First-principles data

4-layer stack of GaSe in AbbA CaaC BccB CbbC stacking, sites lettered from the bottom, anions in capitals; r²SCAN+rVV10 (remark: not checked against measurements); CBM weight on layer 1 from the bottom: 17 %; CBM weight on layer 2 from the bottom: 30 %; CBM weight on layer 3 from the bottom: 32 %; CBM weight on layer 4 from the bottom: 20 %